First-principles data

Within ωB97X-D3(BJ), the gas-phase ligand-exchange reaction SnCl$_{4}$ + SiH$_{3}$N(CH$_{3}$)$_{2}$ → Sn(N(CH$_{3}$)$_{2}$)Cl$_{3}$ + SiH$_{3}$Cl is found to have a ΔS$_{rxn}$ at 298 K and 1 bar of 2.5 J/(mol K) and a ΣZPE(products) − ΣZPE(reactants) of -0.7 kJ/mol.
Within HSE06-D3(BJ)//r2SCAN+rVV10 with a CCSD(T) cluster correction, the reaction CH3* + H* → CH2* + H2(g) (elimination from an adsorbed fragment; the group's H leaves with the other site's H, and its C atom bonds to that site) at two neighbouring top atoms (Si-CH3 and Si-H) on otherwise H-capped (0001) surface of the 4H polytype of SiC (cell area 0.98 nm²) (remark: not checked against measurements) is found to have an activation energy E$_{a}$ of 4.07 eV and a back-reaction barrier from the surface-bound products of 1.37 eV.
a Si dangling bond (backed by two Si and one O) near the interface of SiO2 on Si0.75Ge0.25(001) strained to Si (0.7 Å into the Si0.75Ge0.25 from interface 2, total charge 0, reaction: Si• + HF → Si-F + H) was studied in RPBE (remark: one path at one site in one model; the released atom ends up bonded, not free; not checked against measurements), where its forward barrier height equals 0.69 eV, its backward barrier equals 1.51 eV and its energy difference between final and initial states, E$_{f}$ − E$_{i}$ equals -0.82 eV.
the gas-phase dissociative electron attachment e⁻ + MoO2Cl(OMe) → MoOCl(OMe)⁻ + O was studied in PBE0-D3(BJ)//ωB97X-D3(BJ) (remark: not checked against measurements), where its thermochemical threshold at 0 K equals 4.74 eV.
Within transition-state theory on ωB97M(2)//PBE0-D3(BJ), the gas-phase reaction Mo(OtBu)6 + NH3 → Mo(NH2)(OtBu)5 + tBuOH (remark: not checked against measurements; the barrier from the reactants' complex may be much higher) is found to have a log10 k$_{eff}$ (s⁻¹) per molecule at 100 Pa co-reactant pressure and 200 °C of -19.5, a log10 k$_{eff}$ (s⁻¹) per molecule at 100 Pa co-reactant pressure and 300 °C of -16.0 and a log10 k$_{eff}$ (s⁻¹) per molecule at 100 Pa co-reactant pressure and 400 °C of -13.4.
Interstitial oxygen (O$_{\mathrm{i}}$) in α-AlF$_{3}$ (R$\bar{3}$c, rhombohedral) (dopant-favourable growth limit, μ_O − μ_O(elemental) = -1.1 eV) was studied in r2SCAN with HSE06 band edges (remark: a lower state may be missing; not checked against measurements), where its formation energy at the VBM for charge state +1 equals 2.17 eV, its formation energy at the VBM for charge state 0 equals 4.13 eV, its formation energy at the VBM for charge state -1 equals 10.16 eV and its defect formation energy with E$_{F}$ halfway between the VBM and CBM equals 4.13 eV.
Within r2SCAN+rVV10//rev-vdW-DF2, *SiH$_{2}$F$_{2}$ → *SiH$_{2}$F + *F over Mo(321) (remark: the same calculation in rev-vdW-DF2 missed its lab check; it probably has a faster way to split; further bonds break past the saddle) is found to have an activation barrier relative to the adsorbed reactant of 0.36 eV and a transition-state energy referenced to the vapour-phase reactant of -1.98 eV.
An In atom (bonded to 4 O at 2.02 to 2.09 Å) in non-crystalline In–Ga–Zn oxide with [In]:[Ga]:[Zn] = 4:1:1 (defect-free quenched configuration #4) was studied in r2SCAN with semicore states (remark: such values missed their lab check, which had only other elements; a learned potential made the glass), where its ¹¹⁵In quadrupolar coupling constant C_Q equals -160 MHz.
adsorbed CH$_{2}$CF$_{2}$ on Ir(111) was studied in detailed balance with unit sticking on r2SCAN+rVV10//rev-vdW-DF2 (remark: the same calculation in rev-vdW-DF2 missed its lab check on binding energies), where its lg(k$_{des}$/s⁻¹) at T = 200 °C equals -0.4, its lg(k$_{des}$/s⁻¹) at T = 300 °C equals 2.6 and its lg(k$_{des}$/s⁻¹) at T = 400 °C equals 4.8.
One CH4 molecule in OH-containing amorphous SiO$_{2}$ (OH/Si molar ratio 1/6, cell composition Si$_{36}$O$_{75}$H$_{6}$) was studied in transition-state theory on rev-vdW-DF2 on r2SCAN+rVV10 geometries (remark: not checked against measurements; the glass is a bond-switching model; uncertain by an order of magnitude or more; a real film may be far more permeable; in some cells counted from a lower form of the glass, or a lower path may be missing), where its decadic logarithm of the gas permeability coefficient in mol/(m s Pa), low-concentration limit, 25 °C, median of 5 model cells equals -31.8, its decadic logarithm of the gas permeability coefficient in mol/(m s Pa), low-concentration limit, 200 °C, median of 5 model cells equals -25.5 and its decadic logarithm of the gas permeability coefficient in mol/(m s Pa), low-concentration limit, 400 °C, median of 5 model cells equals -22.3.
Within PBEsol, interstitial sodium (Na$_{\mathrm{i}}$) in theta-Al$_{2}$O$_{3}$ (ground-state configuration along the migration path) (remark: a rival form or path lies close; not checked against measurements) is found to have a relaxation volume for q = +1, E$_{F}$ at the VBM of 12.5 Å3 and a relaxation volume for q = +1, E$_{F}$ at the CBM of 19.7 Å3.
Ir adatom on free-standing 1H-MoS$_{2}$ monolayer with a θ = 21.8° 5-7 tilt GB featuring S-S bonds was studied in RPBE on r2SCAN+rVV10 geometries (remark: not checked against measurements; the path didn't fully converge; a trap on the path costs more to leave; assumes that the spin changes freely; leaving the opening costs more), where its through-plane migration barrier across the sheet from the landing site equals 0.78 eV.
the Al adatom on the Al termination of I4/mmm-Al$_{4}$Ca(101) (lowest-energy termination, no surface reconstruction) was studied in RPBE + transition-state theory with r2SCAN vibrations (remark: the same calculation in r2SCAN missed its lab check on pure metals' adatoms; this ideal face wouldn't be stable in equilibrium), where its log10 of the in-plane defect diffusivity perpendicular to [010] in cm²/s at 300 °C equals -8.4.
Within r2SCAN+rVV10, the reaction Ru(EtCp)(NC4H4) → C11H12NRu* + H* (by C-H scission; Ru(EtCp)(NC4H4) = (ethylcyclopentadienyl)(pyrrolyl)ruthenium) at a full inhibitor layer of (dimethylamino)trimethylsilane (bound by SiMe3(NMe2) → SiC5H14N* + ½ H2; 1.9 per nm²) on clean (0001) surface of ruthenium (surface cell area 1.57 nm²) (remark: the inhibitors move aside, over an unknown barrier) is found to have a Bader net atomic charge of the reacting Ru at the saddle point of 0.07 e, a Bader net atomic charge of the reacting C at the saddle point of -0.22 e and a Bader net atomic charge of the reacting H at the saddle point of -0.02 e.
YCo2Si2 (I4/mmm) was studied in RPBE + Boltzmann transport (remark: the same calculation in r2SCAN missed its lab check), where its electrical resistivity due to phonon scattering at 673 K, current along a equals 48.9 uOhm cm, its ρ$_{c}$(673 K), phonon-limited equals 25.7 uOhm cm and its direction-averaged phonon-limited resistivity at 673 K equals 37.6 uOhm cm.
Within r2SCAN+rVV10, perovskite CaHfO3 ((001) film at +2% biaxial strain, space group P21/m, pseudocubic axes a ≤ b) (remark: not checked against measurements) is found to have a cell length a of 4.056 Å, a cell parameter along the b axis of 4.056 Å, a length of lattice vector c of 3.935 Å, a V$_{f}$.u. of 64.70 Å3, an average cation–anion–cation bond angle between linked octahedra of 147.0 degrees and a maximum angular distortion of the unit cell from 90° of 1.9 degrees.
Within PBEsol, the band of the antisymmetric C-H stretch of CH3 bonded to Si (2 modes per cell) at the reacting site before the step SiH2CH3* → SiH* + CH4(g) (at two bonded surface atoms (Si-SiH2CH3 and Si-H)) on Si(110) slab with H atoms on the remaining surface sites (1.3 nm² surface cell) (remark: not checked against measurements; rough, from few k-points) is found to have an integrated IR absorption intensity per cell, summed over both in-plane polarisations of 3.0 km/mol.
Within r2SCAN, a complex of a boron substitutional on silicon and a vacancy on the oxygen sublattice (B$_{\mathrm{Si}}$–V$_{\mathrm{O}}$) in alpha-quartz SiO$_{2}$ (charge state +1) is found to have a Bader charge on a single O atom at 3.4 Å from the defect centre of -1.61 e, a Bader charge on a single Si atom at 3.7 Å from the defect centre of 3.24 e, a Bader charge on a single Si atom at 3.9 Å from the defect centre of 3.23 e, a Bader charge on a single Si atom at 4.1 Å from the defect centre of 3.23 e, a Bader charge on a single O atom at 4.1 Å from the defect centre of -1.66 e and a Bader charge on a single O atom at 4.7 Å from the defect centre of -1.61 e.
Within ωB97M-V//ωB97X-D3(BJ), Cl atom loss from gaseous SnHCl$_{2}$ to form SnHCl (remark: not checked against measurements) is found to have a bond dissociation energy D_0 of 2.45 eV.
the gas-phase reaction SiI3OC(CH3)(CHC(CH3)(O)) → CH3C(O)CHCCH2 + SiI3OH was studied in RPBE//PBE0-D3(BJ) (remark: not checked against measurements), where its reaction enthalpy Δ$_{r}$H at T = 298 K equals 72.3 kJ/mol.
Within RPBE//rev-vdW-DF2, Ti$_{3}$Al (P6$_{3}$/mmc, hexagonal) (remark: not checked against measurements) is found to have a temperature-dependent free energy of formation evaluated at 200 °C in the harmonic approximation of -0.254 eV per atom, a temperature-dependent free energy of formation evaluated at 300 °C in the harmonic approximation of -0.249 eV per atom and a temperature-dependent free energy of formation evaluated at 400 °C in the harmonic approximation of -0.245 eV per atom.
gaseous VH (name: vanadium monohydride) was studied in ωB97X-D3(BJ), where its net Hirshfeld charge on the V atom equals 0.20 e, its net Hirshfeld charge on the H atom equals -0.20 e, its unpaired spin population on vanadium from Hirshfeld analysis equals 3.98 and its unpaired spin population on hydrogen from Hirshfeld analysis equals 0.02.
The reaction Si2H6(g) → Si2H5* + H* (dissociative adsorption) at the two atoms of one dimer (bare Si and bare Si) on clean 2×1-reconstructed Si(001) surface with one Sn impurity just beneath the reaction site (2.36 nm² supercell) was studied in rev-vdW-DF2//r2SCAN+rVV10 (remark: not checked against measurements), where its adsorption energy before reaction (negative if bound) equals -0.56 eV and its ΔE$_{rxn}$ from the separated reactants to the product equals -2.21 eV.
Br$_{2}$/t-MoSi$_{2}$(112) (Si-terminated) was studied in r2SCAN+rVV10//rev-vdW-DF2 (remark: the same calculation in rev-vdW-DF2 missed its lab check), where its E$_{ad}$ (negative = bound) equals -1.57 eV and its energy of formation from HBr(g) and H$_{2}$(g) equals -0.52 eV.